Simulation summary

I4122 CdAs2(100) on Fm-3m CaO(100) by r2SCAN+rVV10 with HSE06 band edges -> valence band discontinuity ΔEv (positive if higher in CdAs2) 2.02 eV, conduction band discontinuity ΔEc (positive if higher in CdAs2) -2.38 eV
film of rhombohedral lanthanum aluminate (11-20) on MgTe2O5(001) by r2SCAN+rVV10 with HSE06 band edges -> valence band discontinuity ΔEv (positive if higher in LaAlO3) -1.65 eV, conduction band discontinuity ΔEc (positive if higher in LaAlO3) 0.325 eV
film of aluminum tetraoxycarbide (110) on copper gallium sulfide (103) by r2SCAN+rVV10 with HSE06 band edges -> valence band discontinuity ΔEv (positive if higher in Al4CO4) -1.88 eV, conduction band discontinuity ΔEc (positive if higher in Al4CO4) 1.14 eV
Pmc21 ScAlN2(100) [wurtzite (11-20)] on P63/mmc MoTe2(0001) by r2SCAN+rVV10 with HSE06 band edges -> valence band discontinuity ΔEv (positive if higher in ScAlN2) 0.0755 eV, conduction band discontinuity ΔEc (positive if higher in ScAlN2) 3.08 eV
film of cubic zinc sulfide (110) on tetragonal barium titanate (100) by r2SCAN+rVV10 with HSE06 band edges -> valence band discontinuity ΔEv (positive if higher in ZnS) 1.33 eV, conduction band discontinuity ΔEc (positive if higher in ZnS) 1.45 eV
film of barium metasilicate (001) on NaInS2(10-11) by r2SCAN+rVV10 with HSE06 band edges -> valence band discontinuity ΔEv (positive if higher in BaSiO3) -0.710 eV, conduction band discontinuity ΔEc (positive if higher in BaSiO3) 2.95 eV
film of magnesium orthogermanate (111) on molybdenum diselenide (0001) by r2SCAN+rVV10 with HSE06 band edges -> valence band discontinuity ΔEv (positive if higher in Mg2GeO4) -4.29 eV, conduction band discontinuity ΔEc (positive if higher in Mg2GeO4) -0.440 eV
film of tin disulfide (0001) on Ca5P3O12F(0001) by r2SCAN+rVV10 with HSE06 band edges -> valence band discontinuity ΔEv (positive if higher in SnS2) 0.0478 eV, conduction band discontinuity ΔEc (positive if higher in SnS2) -5.21 eV